Simulation summary

| compound | space group | method | remark | result | experiment |
|---|---|---|---|---|---|
| triclinic C20H22Br2I2N8O4S2 | P-1 | r²SCAN+SOC | - | valence-band spin-splitting energy 0.00 meV; α (VB spin splitting) 0.00 eV Å; CB spin splitting 0.00 meV; spin-splitting coefficient αCB 0.00 eV Å | - |
| tetragonal CaRu2Ge2 | I4/mmm | r²SCAN | - | resistivity–mean free path product along the worst axis 42.1 ×10⁻¹⁶ Ω m² | - |
| monoclinic W2Mo9 | C2/m | r²SCAN | - | enthalpy of formation 0.0 eV atom⁻¹ | - |
| tetragonal Hf4CoGe | I422 | r²SCAN | - | magnitude of e²qQ/h at the Co site 1.38 MHz; position of the highest-frequency peak in the cobalt NQR spectrum 0.295 MHz; principal EFG component Vzz at the Ge site 6.14 ×10²¹ V/m²; asymmetry parameter of the electric field gradient at Ge 0.01; magnitude of e²qQ/h at the Ge site 29.1 MHz; position of the highest-frequency peak in the germanium NQR spectrum 4.85 MHz | - |
| SrLaMnTiO6 | P1 | r²SCAN+U | - | electron occupation of the 3d subshell per titanium atom 1.9; centre of gravity of the occupied Ti 3d states with respect to the top of the valence band -4.24 eV; electron occupation of the 2p subshell per oxygen atom 5.0; centre of gravity of the occupied O 2p states with respect to the top of the valence band -3.29 eV | - |
| triclinic LiWF6 | P-1 | r²SCAN+U | - | pressure coefficient of the band gap dE_g/dP -36.7 meV/GPa; calculated volume deformation potential of the band gap aV 0.51 eV; calculated V(∂Eg^dir/∂V) -0.03 eV; d ln M/d ln V 0.01; modulus of hydrostatic compression 13.8 GPa | - |
| cubic Lu4Rh7Ge6 | Im-3m | r²SCAN | metallic, and in good metals electrons carry most of the heat | bulk-to-shear modulus ratio 1.73; longitudinal sound velocity 5.03 km/s; transverse wave speed cT 2.87 km/s; mean sound velocity vm 3.19 km/s; Debye temperature 373 K; glass limit of κ_lat 0.92 W/m-K | - |
| tetragonal Y2MgRh4As3 | P-4m2 | r²SCAN | - | unscreened Drude plasma frequency ħω_p 3.20 eV; minimum Drude plasma frequency over polarization directions 3.13 eV; lowest-energy plasmon 18.04 eV; total solar absorptance of an opaque surface 47 %; luminous transmittance of a 10 nm thick film 30 %; energy width ΔE of the hyperbolic window 0.00 eV | - |
| tetragonal NbAuGa2 | P4/mmm | r²SCAN | - | electron occupation of the 4d subshell per niobium atom 4.6; centroid of the occupied Nb 4d PDOS (EF = 0) -2.52 eV; electron occupation of the 5d subshell per gold atom 9.5; centroid of the occupied Au 5d PDOS (EF = 0) -5.50 eV; electron occupation of the 4s subshell per gallium atom 1.1; centroid of the occupied Ga 4s PDOS (EF = 0) -7.20 eV | - |
| triclinic C12H16N2NiO8 | P-1 | r²SCAN+rVV10 | - | effective density of states in the valence band at 300 K 4.5e+20 per cm³; VB1–VB2 splitting in the spin channel of the VBM 0.57 eV; magnitude of the VBM offset between spin channels 0.42 eV | - |
| Y3Pd2Ge3 | Cmcm | r²SCAN | - | avg. Bader charge (Y) 1.70 e; avg. Bader charge (Pd) -1.09 e; avg. Bader charge (Ge) -0.97 e | - |
| Ag3CrBr2Cl6 | C2/m | HSE06 | - | calculated Eg (direct) 0.63 eV | - |
| NiAs-type CoSe | - | r²SCAN | - | Im ε_inter at ħω = 0.5 eV 26; Im ε_inter at ħω = 0.75 eV 22; Im ε_inter at ħω = 1 eV 13; Im ε_inter at ħω = 1.25 eV 14; Im ε_inter at ħω = 1.5 eV 14; Im ε_inter at ħω = 2 eV 14 | - |
| orthorhombic Fe | Cmcm | r²SCAN | - | μ_Fe 2.89 μ_B | Fe (fcc, Fm-3m): ordered moment = 0.7 μB (for Fe, metastable fcc phase) |
| monoclinic Ca4Pd4Si3 | C2/c | r²SCAN | - | stiffness matrix element C44 39.8 GPa; stiffness matrix element C55 47.5 GPa; stiffness matrix element C66 39.3 GPa; stiffness matrix element C15 -9.1 GPa; stiffness matrix element C25 7.7 GPa; stiffness matrix element C35 -5.4 GPa | - |
| monoclinic La4CNF2 | P2/m | r²SCAN | - | dip position in the reflection spectrum 470 nm; minimum reflectance of the dip 17 % | - |
| SrIrAl4 | Pmma | r²SCAN | - | L* value 79; colour parameter a* -3; yellowness (b*) -1; chroma C* 3 | - |
| Au3In2Sn2 | C2/m | r²SCAN | - | electron occupation of the 5d subshell per gold atom 9.6; centroid of the occupied Au 5d PDOS (EF = 0) -4.99 eV; electron occupation of the 5s subshell per indium atom 1.4; centroid of the occupied In 5s PDOS (EF = 0) -5.19 eV; electron occupation of the 5p subshell per indium atom 1.9; centroid of the occupied In 5p PDOS (EF = 0) -3.73 eV | - |
| tetragonal ZrCo2Cu | P4/mmm | r²SCAN | - | magnitude of e²qQ/h at the Co site 29.9 MHz; position of the highest-frequency peak in the cobalt NQR spectrum 6.41 MHz; principal EFG component Vzz at the Cu site -1.11 ×10²¹ V/m²; asymmetry parameter of the electric field gradient at Cu 0.00; magnitude of e²qQ/h at the Cu site 5.89 MHz; position of the highest-frequency peak in the copper NQR spectrum 2.95 MHz | - |
| orthorhombic La2Co2Ga | Immm | r²SCAN | - | density of states at the Fermi level 0.73 per eV per atom | - |
| CaPtAg | Cmcm | r²SCAN | - | minimum platinum–silver bond distance d_min 2.79 angstrom; minimum calcium–platinum bond distance d_min 2.93 angstrom | - |
| RbAg2F3 | Pmmn | r²SCAN | - | atomic volume 17 A^3/atom | - |
| orthorhombic Ba2BeAs2 | Ibam | r²SCAN+rVV10 | - | mean Ba Bader volume 29.1 Å³; mean Be Bader volume 3.4 Å³; mean As Bader volume 40.1 Å³ | - |
| orthorhombic SiAs2 | Pnma | r²SCAN+rVV10 | - | minimum silicon–arsenic bond distance d_min 2.38 angstrom | - |